Simulation summary

SbSe₂ (space group P3̄m1), atomically thin sheet, 2 layers by DFT-LDA → E_vac − E_F 5.45 eV
Co₅Mn (space group P4/mmm), (101) face, 11.9 Å film by TASK (remark: doubtful) → E_vac − E_F 3.96 eV
NbMo, (110) film, about 9 Å thick, with W for the outermost Nb by BEEF-vdW → E_vac − E_F 4.76 eV
OsPuB₄ (space group Cmmm), (010) face, 4.7 Å film by optPBE-vdW (remark: not the ground state) → E_vac − E_F 3.49 eV
BaAu4As2 (space group C2/m), (100) surface, 12.0 Å film by r²SCAN → E_vac − E_F 3.94 eV
Co₃Fe₄, film with its surfaces parallel to the (001) planes, about 10 Å thick ({100} on the underlying cubic axes), with Ru for the outermost Fe by HSE (remark: doubtful) → E_vac − E_F 4.12 eV
ZnRh₄Sc₃ (space group R3̄m), (101̄0) face, 3.8 Å film by HSE → E_vac − E_F 3.72 eV
Sc₆Sb₅Se (space group C2/m), (010) face, 6.1 Å film by HSE → E_vac − E_F 4.21 eV
BiInAg (space group F4̄3m), (110) face, 12.0 Å film by r²SCAN → E_vac − E_F 4.27 eV
Mg4PdBi (space group C2/c), (001) surface, 7.9 Å film by r²SCAN → E_vac − E_F 3.85 eV
Ta6W5Al (space group Immm), (001) surface, 13.6 Å film by r2SCAN+rVV10 → E_vac − E_F 5.12 eV
MoV₂B₄ (space group Immm), (100) face, 7.5 Å film by OFR2 → E_vac − E_F 4.59 eV